tetragonal Fe₂PtAl₃ in P4/mmm, +1% uniaxial strain along [100] by SOGGA → volume 12.3 Å³ per atom
monoclinic Hf₄Zn₂In₅ in P2/m by r2SCAN+SOC (remark: doubtful: it includes the strain energy of another functional's geometry) → enthalpy of formation -0.26 eV/atom
monoclinic C₈H₁₈N₂Te₄ in C2/m by r2SCAN+rVV10 → CBM effective mass 1.21 m_0
MgLi2SiTe4 in I-42m by DFT-PBEsol (remark: doubtful) → harmonic average of the effective mass of holes over crystal directions 0.981 m_0
trigonal Ga₃PNSb in P3m1 by DFT-PBEsol → volume 19.6 Å³ per atom
hexagonal Ti₃Al in P6₃/mmc, -2.4% biaxial strain in the (10-10) plane by r2SCAN-L → theoretical energy band gap 0.00 eV [experimental value: unstrained Ti3Al (P63/mmc): band gap 0 eV (metallic, no gap)]
SbGaSe2Te in R3m by rVV10 (remark: doubtful: the average over energy may be far from the value at the Fermi level itself, and can even change the other way) → density of states within about 0.2 eV of the Fermi energy 0.320 states/eV per atom
tetragonal AgCuHgSnTe₄ in I-4, +3% uniaxial strain along [100], other dimensions held by DFT-PBEsol → energy relative to the unstrained structure 5.089 meV atom⁻¹, uniaxial stress (+ tensile, − compressive) 1.774 GPa
monoclinic VOI in P2/c by vdW-DF-C09 → net magnetization 0.00 Bohr magnetons per atom
monoclinic Sn₃Se₄ in C2/m by hybrid DFT (HSE06) (remark: doubtful: it includes the strain energy of another functional's geometry) → enthalpy of formation -0.34 eV/atom
V2MoS6 in P-6m2 by rev-vdW-DF2 → net magnetization 0.16 Bohr magnetons per atom
tetragonal Ni₂TaAl in P4/mmm by PET-OMat-S (machine-learned potential) (remark: without LO-TO splitting) → highest phonon wavenumber at q = 0 (without LO–TO splitting) 312 cm-1